Calculated properties

## ZnInAsSe in No. 31, temperature: 300, mass of: In, mass: 65.4
Boltzmann equation in the hybrid HSE06, with In's mass set to 65.4 results
relative coherence contribution to the lattice thermal conductivity at 300 K (BTE, HSE06, mass of one element modified): 0.84 %
4ph share of the total scattering rate of heat-carrying phonons at 300 K (HSE06 phonon BTE, mass substitution on one element): 12.3 %
median mean free path for heat conduction at 300 K from the phonon Boltzmann equation with HSE06 and a modified mass for one element: 134.1 nm
κ$_{lat}$(300 K) along the a axis from the BTE with HSE06 force constants and mass substitution on one element: 11.19 W/mK
HSE06 phonon thermal conductivity in the b direction at 300 K from Boltzmann transport theory with one element's mass artificially altered: 11.90 W/mK
lattice thermal conductivity along the c axis at 300 K (BTE, HSE06) with the atomic mass of one element altered: 10.71 W/mK

## BaYCuTe$_{3}$ in No. 63, temperature: 300, mass of: Te, mass: 32.1
Boltzmann equation in the hybrid HSE06, with Te's mass set to 32.1 results
relative coherence contribution to the lattice thermal conductivity at 300 K (BTE, HSE06, mass of one element modified): 8.36 %
4ph share of the total scattering rate of heat-carrying phonons at 300 K (HSE06 phonon BTE, mass substitution on one element): 17.6 %
median mean free path for heat conduction at 300 K from the phonon Boltzmann equation with HSE06 and a modified mass for one element: 13.1 nm
κ$_{lat}$(300 K) along the a axis from the BTE with HSE06 force constants and mass substitution on one element: 2.42 W/mK
HSE06 phonon thermal conductivity in the b direction at 300 K from Boltzmann transport theory with one element's mass artificially altered: 0.99 W/mK
lattice thermal conductivity along the c axis at 300 K (BTE, HSE06) with the atomic mass of one element altered: 1.24 W/mK